First-principles data

r2SCAN predicts that rubidium lead trifluoride (RbPbF₃) [R3c] has a magnetic moment of 0.00 Bohr magnetons per atom.
HSE (33% exact exchange) defect energies in mass action gives Be/Te co-doped AlAs (Be: 10^19.12 cm⁻³, Te: 10^19.1 cm⁻³, growth temperature: 900 °C, anion share: 0.34) a base-10 logarithm of the hole concentration per cm³ of 17.44, a log₁₀ solid solubility (cm⁻³) of 19.13 and a dopant supersaturation of -0.0380 eV.
PBE gives Pa₂Ce [P6/mmm] a ΔE_f of 0.20 eV/atom.
HSE06 predicts that Pb₂CsF₅ [I4/mmm] has a theoretical band-gap energy of 4.82 eV.
r²SCAN+rVV10 predicts that CsLaSiS4 [Pnma] has a magnetic moment of 0.00 Bohr magnetons per atom.
r²SCAN gives MgCd₃Se₄/Ga₃InAs₄ (cation first, ε = +1% in Ga₃InAs₄) (remark: positive if it keeps its carrier in the second material) a valence band discontinuity of 1.30 eV and a conduction-band discontinuity ΔE_C of -0.249 eV.
r2SCAN gives NbTi₄Ge₃ [P3̄1m] a mean atomic volume of 16.4 Å3/atom.
HSE06 with charge correction, and PBE+U band edges corrected to HSE06 predicts that an impurity atom of carbon in the GaN lattice has a defect level position above E_v of 0.9545 eV and a PL emission energy of 1.93 eV.